First-principles data

a single Ir adatom on Co(0001) | transition-state theory on RPBE (remark: the same calculation in r2SCAN+rVV10 missed its lab check on barriers) | rate per path of hopping in the easiest direction (25 °C) 5.6e+09 s⁻¹ | rate per path of hopping in the easiest direction (100 °C) 1.8e+10 s⁻¹ | rate per path of hopping in the easiest direction (250 °C) 6.8e+10 s⁻¹
isolated Mo adatom on Ru(0001) whose top layer contains Al at a fraction of 1/4 | transition-state theory on RPBE with PBEsol's prefactor (remark: not checked against measurements; the added element's arrangement is assumed) | rate per path of hopping in the easiest direction (25 °C) 1.2e-09 s⁻¹ | rate per path of hopping in the easiest direction (100 °C) 2.5e-05 s⁻¹ | rate per path of hopping in the easiest direction (250 °C) 2.0 s⁻¹ | rate per path of hopping in the easiest direction (400 °C) 1100 s⁻¹
single Cu adatom on Rh_1ML/Cu(111) (pseudomorphic) | transition-state theory on RPBE with PBEsol's prefactor (remark: not checked against measurements; the program warned about an electronic state; the added element's arrangement is assumed; only a scale, as the barrier is under 3 kT) | rate per path of hopping in the easiest direction (100 °C) 1.8e+11 s⁻¹ | rate per path of hopping in the easiest direction (250 °C) 3.5e+11 s⁻¹ | rate per path of hopping in the easiest direction (400 °C) 5.2e+11 s⁻¹
single Ru adatom on a single pseudomorphic layer of Pd on W(110) | transition-state theory on r²SCAN+rVV10 (remark: not checked against measurements; the added element's arrangement is assumed) | rate per path of hopping in the easiest direction (25 °C) 390000 s⁻¹ | rate per path of hopping in the easiest direction (100 °C) 9e+06 s⁻¹ | rate per path of hopping in the easiest direction (250 °C) 3.2e+08 s⁻¹ | rate per path of hopping in the easiest direction (400 °C) 2.3e+09 s⁻¹
single Cu adatom on bare wurtzite ZnO(10-10) | transition-state theory on PBEsol with r²SCAN+rVV10's prefactor (remark: the same calculation in r2SCAN+rVV10 missed its lab check on barriers) | rate per path of hopping in the easiest direction (25 °C) 7.1e+07 s⁻¹ | rate per path of hopping in the easiest direction (100 °C) 6.2e+08 s⁻¹ | rate per path of hopping in the easiest direction (250 °C) 7.4e+09 s⁻¹ | rate per path of hopping in the easiest direction (400 °C) 2.9e+10 s⁻¹
a single Cu adatom on Mo(110) with Ga in a quarter of its top layer | transition-state theory on RPBE with r²SCAN+rVV10's prefactor (remark: not checked against measurements; the added element's arrangement is assumed) | rate per path of hopping in the easiest direction (25 °C) 62000 s⁻¹ | rate per path of hopping in the easiest direction (100 °C) 1.8e+06 s⁻¹ | rate per path of hopping in the easiest direction (250 °C) 8.6e+07 s⁻¹ | rate per path of hopping in the easiest direction (400 °C) 7.3e+08 s⁻¹
isolated Ti adatom on 2 ML of pseudomorphic Ti on Ta(110) | transition-state theory on r²SCAN+rVV10 with PBEsol's prefactor (remark: not checked against measurements; the added element's arrangement is assumed) | rate per path of hopping in the easiest direction (25 °C) 1.2e+08 s⁻¹ | rate per path of hopping in the easiest direction (100 °C) 7.8e+08 s⁻¹ | rate per path of hopping in the easiest direction (250 °C) 6.3e+09 s⁻¹ | rate per path of hopping in the easiest direction (400 °C) 2e+10 s⁻¹
one Rh ad-atom on Rh(111), θ_Cl = 1/4 | transition-state theory on PBEsol (remark: not checked against measurements; the added element's arrangement is assumed; the prefactor is assumed, and may be tenfold off) | rate per path of hopping in the easiest direction (25 °C) 120000 s⁻¹ | rate per path of hopping in the easiest direction (100 °C) 5.4e+06 s⁻¹ | rate per path of hopping in the easiest direction (250 °C) 4.4e+08 s⁻¹ | rate per path of hopping in the easiest direction (400 °C) 5.4e+09 s⁻¹